Simulation summary

| Compound | Space group | System | Functional | Remark | Result |
|---|---|---|---|---|---|
| ErNiAl(10$\bar{1}$0) surface | No. 189 | 6.0 Å thick film | DFT-PBEsol | - | density of states within about 0.2 eV of the Fermi energy 2.627 states/eV per atom; spin polarization near the Fermi level -75.59 %; largest atomic spin magnetic moment 2.584 Bohr magnetons |
| BPSe4 | I-4 | neutral Se-on-B antisite, 30-atom cell | DD-RSH-CAM | - | theoretical energy gap between occupied and unoccupied states 0.841 eV |
| TaNi6Cu5 | P2/m | (001) surface, 6.1 Å film | DFT-HSE06 | - | work function Φ 4.58 eV |
| Fe$_3$Co$_4$ | - | (001) slab, approximately 10 Å thick, {100} in cubic notation, with palladium replacing the outermost cobalt | vdW-DF-cx+SOC | - | work function Φ 5.02 eV |
| La$_3$AgAl$_3$Ge$_2$(10$\bar{1}$0) surface | No. 189 | 18.9 Å thick film | SevenNet-0 (machine-learned potential) | - | surface energy per unit area 0.79 J m-2 |
| V3InO6 | R3 | - | DFT-r2SCAN | - | D$_{calc}$ 5.621 g/cm3; avg. NN distance r$_{NN}$ 1.998 Å; a 5.159 Å; c-axis lattice parameter 13.98 Å; average distance from In to its 6 nearest neighbors 2.197 Å; average distance from V to its 6 nearest neighbors 2.032 Å |
| LiPoO$_2$Br(001) surface | No. 11 | 14.4 Å thick film | HSEsol | - | theoretical E$_g$ 2.81 eV |
| BaPt$_3$As(110) surface | No. 63 | 10.9 Å thick film | HSE12s | doubtful: it includes the strain energy of another functional's geometry | surface energy per unit area 0.63 J m-2 |
| Ag4TiTe4 | I-42m | Hf substituting for Ti, 1 in 4 | DFT-HSE06 | - | theoretical max. energy gap near E$_F$ 1.656 eV; theoretical energy gap between occupied and unoccupied states 1.656 eV |
| HgZn$_2$S$_3$ | No. 146 | neutral Hg vacancy (site 2 of 2), supercell of 24 atoms | DFT-r2SCAN | - | average outward displacement of the defect's nearest neighbors -0.168 Å; largest displacement of a host atom 0.256 Å |
| Pt$_2$Pd$_{10}$AsP | No. 139 | - | PET-MAD-S 1.6 (machine-learned potential) | - | transverse acoustic velocity v$_T$ in polycrystalline form 2.077 km s⁻¹; θ$_D$^el 280.2 K |
| strontium stannate (SrSnO$_3$) | No. 11 | - | DFT-HSE06 | - | a 6.259 Å; cell length b 4.089 Å; c-axis lattice parameter 6.939 Å |
| ZrTiAs2 | P63mc | - | DFT-PBEsol | without LO-TO splitting | maximum zone-center phonon frequency (no LO-TO splitting) 296 1/cm |
| Hf$_2$CuGe(010) surface | No. 11 | 3.7 Å thick film | r2SCAN+D3(BJ)-ATM | - | surface energy per unit area 2.27 J m-2 |
| MgZn2Se3 | I-4m2 | neutral Mg vacancy, 30-atom cell | DFT-HSE06 | - | theoretical max. energy gap near E$_F$ 2.092 eV; theoretical energy gap between occupied and unoccupied states 0.095 eV; total spin moment m$_s$ of the cell 2 Bohr magnetons; largest atomic spin magnetic moment 0.273 Bohr magnetons |
| MoRu$_7$(11$\bar{2}$0) surface | No. 187 | 5.4 Å thick film | HISS | doubtful: it includes the strain energy of another functional's geometry | surface energy per unit area 3.60 J m-2 |
| D019 Ti$_3$In | No. 194 | Si replacing In, 1-in-6 replacement | vdW-DF | - | density of states within about 0.4 eV of the Fermi energy 1.183 states/eV per atom |
| B5P2AsSb2 | R3m | (11-20) surface, 5.2 Å film | MS0 | - | work function Φ 5.38 eV |
| La$_4$Sb$_3$Bi | No. 139 | - | WC | - | density of states within about 0.4 eV of the Fermi energy 0.208 states/eV per atom |
| SrCu$_2$Al$_3$ | No. 63 | Si replacing Al (7-fold site), 1-in-12 replacement | DFT-r2SCAN | - | substitution energy E$_{sub}$ 0.20 eV |
| NbFe$_2$ | No. 227 | - | HSEsol | - | density of states within about 0.4 eV of the Fermi energy 0.672 states/eV per atom; spin polarization near the Fermi level 45.28 %; largest atomic spin magnetic moment 2.801 Bohr magnetons |
| WMoRuNi | Pmmm | neutral W-on-Ni antisite, 32-atom cell, from the pure elements | r2SCAN+rVV10 | - | formation enthalpy 1.78 eV |
| Hg$_2$Mg$_2$Zn$_2$SSe$_5$ | No. 8 | - | DFT-HSE06 | - | formation energy -0.85 eV/atom |
| Co$_3$Al$_4$ | No. 160 | - | DFT-HSE06 | - | theoretical E$_g$ 0.00 eV |
| BaCaPb(101) surface | No. 129 | 8.9 Å thick film | WC | - | E$_{vac}$ − E$_{CBM}$ 3.50 eV |
| cubic Laves phase TiCr$_2$ | - | Ag replacing Ti, x_Ag = 25% | DFT-HSE06 | - | density of states within about 0.4 eV of the Fermi energy 0.631 states/eV per atom |
| Sc$_4$C$_2$Bi | No. 166 | Ge replacing Bi, 1-in-4 replacement | DFT-r2SCAN | - | substitution energy E$_{sub}$ -0.03 eV |
| AgBi2O3F | P21/m | Pb substituting for Ag, 1 in 4 | SCAN+rVV10 | - | theoretical max. energy gap near E$_F$ 1.702 eV; theoretical energy gap between occupied and unoccupied states 0.000 eV |
| PtNi$_5$(101) surface | No. 123 | 12.5 Å thick film | PET-OMat-S (machine-learned potential) | - | surface energy per unit area 2.13 J m-2 |
| Fr2Se | - | (110) film, about 15 Å thick, with Rb for the outermost Fr | HSE12 | - | valence band maximum below the vacuum level 4.01 eV |
| WMo$_2$S$_6$ | - | Cr replacing W in a sheet, 1-in-4 replacement | DFT-PBEsol | - | valence band maximum below the vacuum level 5.90 eV |
| Zr$_2$NiAu$_3$Al$_2$ | No. 156 | - | BEEF-vdW | - | formation energy -0.50 eV/atom |